Calculated properties

Task: estimate the LDA result for a neutral vacancy on the O sublattice (V_O) in Ba₂O₆SnTi [Fm3̄m] (30-atom cell, from the pure elements).
Answer: defect formation enthalpy ΔHf 4.4 eV

Task: estimate the PBE+D3 result for a neutral vacancy on the Al sublattice (V_Al) in SC16 AlAs (32-atom cell, Al-rich) (remark: doubtful: it includes the strain energy of another functional's geometry).
Answer: defect formation enthalpy ΔHf 2.7 eV

Task: estimate the rev-vdW-DF2 result for a neutral Hf-on-Nb antisite (Hf_Nb) in HfNbTe₄ [P6̄m2] (24-atom cell, from the pure elements).
Answer: defect formation enthalpy ΔHf -0.7 eV

Task: estimate the revPBE result for a neutral C-on-Si antisite (site 3 of 3) in 6H-SiC [P63mc] (48-atom cell, C-rich) (remark: doubtful: it includes the strain energy of another functional's geometry).
Answer: defect formation enthalpy ΔHf 2.9 eV

Task: estimate the SevenNet-l3i5 (machine-learned potential) result for a neutral vacancy on the Si sublattice (V_Si) (site 7 of 8) in ordered Si₀.₅Ge₀.₅ [P2₁] (32-atom cell, Ge-rich).
Answer: defect formation enthalpy ΔHf 1.9 eV

Task: estimate the PBEsol result for a neutral Si vacancy (site 5 of 5) in GeSi5 [Cmc21] (36-atom cell, Ge-rich) (remark: doubtful: it includes the strain energy of another functional's geometry).
Answer: defect formation enthalpy ΔHf 3.4 eV

Q: What does revPBE give for a neutral Cd interstitial (Cdᵢ) in ordered Cd₀.₅Zn₀.₅Se [Pmc2₁] (32-atom cell, from the pure elements) (remark: doubtful: it includes the strain energy of another functional's geometry)?
A: The defect formation enthalpy ΔHf is 2.2 eV.

Task: estimate the LDA result for a neutral Ag-on-Y antisite (Ag_Y) in Ag₄InY [F4̄3m] (24-atom cell, from the pure elements) (remark: doubtful).
Answer: defect formation enthalpy ΔHf 2.5 eV

Task: estimate the PBE result for a neutral Mg-on-Sn antisite in MgCu2SnTe4 [I-4] (32-atom cell, from the pure elements).
Answer: defect formation enthalpy ΔHf -0.6 eV

Q: What does PBE+D3(BJ) give for a neutral Te vacancy (site 5 of 6) in InSb3Te6 [Cm] (30-atom cell, from the pure elements)?
A: The defect formation enthalpy ΔHf is 1.6 eV.

Task: estimate the PET-OMat-S (machine-learned potential) result for a neutral vacancy on the Se sublattice (V_Se) (site 1 of 2) in ordered PbSe₀.₇₅Te₀.₂₅ [R3̄m] (32-atom cell, from the pure elements).
Answer: defect formation enthalpy ΔHf 2.1 eV

Q: What does MACE-MPA-0+D3(BJ) (machine-learned potential) give for a neutral vacancy on the Hf sublattice (V_Hf) in ordered Hf₀.₅Zr₀.₅O₂ [P4̄m2] (24-atom cell, from the pure elements)?
A: The defect formation enthalpy ΔHf is 16.5 eV.

Q: What does r²SCAN+rVV10 give for a neutral vacancy on the Zr sublattice (V_Zr) in ordered BaZr₀.₅Ti₀.₅O₃ [Fm3̄m] (40-atom cell, from the pure elements)?
A: The defect formation enthalpy ΔHf is 16.8 eV.

Q: What does PET-OMat-S (machine-learned potential) give for a neutral Ga interstitial (Gaᵢ) in Ga₂MgSc₂ [P4/mbm] (30-atom cell, from the pure elements)?
A: The defect formation enthalpy ΔHf is 0.9 eV.

Q: What does rev-vdW-DF2 give for a neutral S-on-Sb antisite (S_Sb) in costibite (CoSSb) (24-atom cell, from the pure elements) (remark: doubtful: it includes the strain energy of another functional's geometry)?
A: The defect formation enthalpy ΔHf is -0.1 eV.

Q: What does PET-OMAD-S (machine-learned potential) give for a neutral Zr vacancy in ZrN [P63/mmc] (36-atom cell, Zr-rich)?
A: The defect formation enthalpy ΔHf is 5.2 eV.

Q: What does r²SCAN give for a neutral vacancy on the O sublattice (V_O) (site 3 of 8) in O₂Si [P1] (24-atom cell, O-rich) (remark: doubtful: it includes the strain energy of another functional's geometry)?
A: The defect formation enthalpy ΔHf is 6.1 eV.

Q: What does PBEsol give for a neutral vacancy on the Ge sublattice (V_Ge) in GePtTi [I4̄m2] (under +0.8% of biaxial strain in the (001) plane (on the ordered crystal's own axes), 24-atom cell, from the pure elements)?
A: The defect formation enthalpy ΔHf is 4.1 eV.

Q: What does r²SCAN give for a neutral vacancy on the Li sublattice (V_Li) in cubic perovskite H₃LiSr (40-atom cell, from the pure elements) (remark: doubtful: it includes the strain energy of another functional's geometry)?
A: The defect formation enthalpy ΔHf is 3.3 eV.

Q: What does PBEsol give for a neutral C-on-Ge antisite (C_Ge) in C₃Ge₂Si₅ [C2] (30-atom cell, from the pure elements)?
A: The defect formation enthalpy ΔHf is 0.1 eV.

Task: estimate the MACE-MPA-0 (machine-learned potential) result for a neutral C interstitial in beta-tin Si [I41/amd] (32-atom cell, from the pure elements).
Answer: defect formation enthalpy ΔHf 1.6 eV

Q: What does PBE give for a neutral Nb-on-Co antisite (Nb_Co) in Co₃Li₂NbO₈ [P6₃mc] (28-atom cell, from the pure elements) (remark: doubtful)?
A: The defect formation enthalpy ΔHf is -3.7 eV.

Task: estimate the PBE result for a neutral Ga-on-Al antisite (Ga_Al) in ordered InGa₀.₅Al₀.₅O₃ [R3] (40-atom cell, from the pure elements).
Answer: defect formation enthalpy ΔHf 2.9 eV

Task: estimate the PBEsol result for a neutral vacancy on the Ge sublattice (V_Ge) (site 5 of 5) in Ge₅Si₉ [R3m] (42-atom cell, Si-rich) (remark: doubtful).
Answer: defect formation enthalpy ΔHf 2.3 eV

Q: What does PET-OMAD-S (machine-learned potential) give for a neutral Hf vacancy in C15 HfZn2 [Fd-3m] (24-atom cell, Zn-rich)?
A: The defect formation enthalpy ΔHf is 1.3 eV.

Task: estimate the PBEsol result for a neutral vacancy on the Pb sublattice (V_Pb) (next to 4 Se and 2 Te) in ordered PbSe₀.₅Te₀.₅ [P4mm] (32-atom cell, from the pure elements).
Answer: defect formation enthalpy ΔHf 2.2 eV

Q: What does r²SCAN give for a neutral vacancy on the Si sublattice (V_Si) (next to 6 Ni and 3 Pd) in NiPdSi [P31m] (27-atom cell, from the pure elements)?
A: The defect formation enthalpy ΔHf is 3.5 eV.

Q: What does PW91 give for a neutral vacancy on the Ge sublattice (V_Ge) in argutite (GeO₂) (48-atom cell, O-rich) (remark: doubtful: it includes the strain energy of another functional's geometry)?
A: The defect formation enthalpy ΔHf is 6.4 eV.

Task: estimate the PBEsol result for a neutral vacancy on the Si sublattice (V_Si) (next to 1 Ge and 3 Si) in ordered Ge₀.₂₅Si₀.₇₅ [R3m] (28-atom cell, Ge-rich).
Answer: defect formation enthalpy ΔHf 3.5 eV

Q: What does PBE give for a neutral Se vacancy (next to 1 Cu and 3 In) in CuInSe2 [P3m1] (36-atom cell, from the pure elements)?
A: The defect formation enthalpy ΔHf is 1.6 eV.

Task: estimate the PW91 result for a neutral interstitial F atom (Fᵢ) in Te-I (27-atom cell, from the pure elements) (remark: doubtful: it includes the strain energy of another functional's geometry).
Answer: defect formation enthalpy ΔHf -1.5 eV

Task: estimate the r²SCAN result for a neutral vacancy on the Ni sublattice (V_Ni) (site 4 of 5) in Ni₅Pt₃Si₈ [Pm] (32-atom cell, from the pure elements) (remark: doubtful: it includes the strain energy of another functional's geometry).
Answer: defect formation enthalpy ΔHf 2.0 eV